Compound	Symmetry	System	experimental value	Functional	Remark	Result
B2AsSb	P-4m2	-	-	WC	without LO-TO splitting	maximum zone-center phonon frequency (no LO-TO splitting) 674 cm-1
CrMnTe2	Pmma	started as Pmc21	-	LDA	-	electronic density of states near the Fermi level (within about 0.2 eV) 0.824 states/eV per atom; spin polarization P close to the Fermi level -14.76 %; largest local magnetic moment (spin contribution) 3.501 μB; relative total energy (Pmma phase taken as zero) 0.000 meV per atom
HgSO4	F-43m	at 8 GPa	HgSO4 (rhombic, Pmn21) at ambient pressure: density = 6.47 g/cm³ (293 K)	PBE	-	a-axis lattice constant 8.189 Å; D_calc 3.588 g/cm3; ⟨d_NN⟩ 1.560 Å; minimum first-shell distance around Hg 2.092 Å; longest Hg–neighbour distance in the first coordination sphere 2.092 Å; relative change in volume ΔV/V_0 -10.76 %
Al4Sb3As	Amm2	+1.6% biaxial strain in the (001) plane, other dimensions held	-	PBE	-	⟨d_NN⟩ 2.626 Å; minimum first-shell distance around Al 2.563 Å; longest Al–neighbour distance in the first coordination sphere 2.738 Å
SnGeS2	-	freestanding sheet, +0.75% uniaxial strain in its plane, at right angles to a shortest lattice vector	-	rev-vdW-DF2	-	E_strain 0.038 meV per atom; σ_2D (uniaxial, tensile positive) 0.147 N/m
Al3InP4	P-43m	-0.5% biaxial strain in the (001) plane	-	GFN1-xTB (tight binding)	-	E_strain 0.319 meV per atom; average in-plane normal stress (+ tensile, − compressive) -0.456 GPa
HfSnS2Se2	-	sheet, +1% uniaxial strain in its plane, at right angles to a shortest lattice vector	-	HSE06	-	calculated band-gap energy 0.49 eV
EuIn2Si2	P4mm	+2.4% uniaxial strain along [001]	-	WC	-	net spin moment 1.38 Bohr magnetons per atom
Cd5Hg2SeTe6	Imm2	+1% biaxial strain in the (001) plane	-	Stillinger-Weber (force field)	-	volume per atom 33.2 Å^3/atom
SbTe	Fm-3m	started as R-3m	-	AM05	doubtful	electronic density of states near the Fermi level (within about 0.2 eV) 0.658 states/eV per atom
Y2InN3	P-3m1	-	-	r2SCAN	-	formation energy per atom -1.30 eV/atom
LiCo6P4	P-6m2	-	-	PBEsol	-	electronic density of states near the Fermi level (within about 0.4 eV) 0.595 states/eV per atom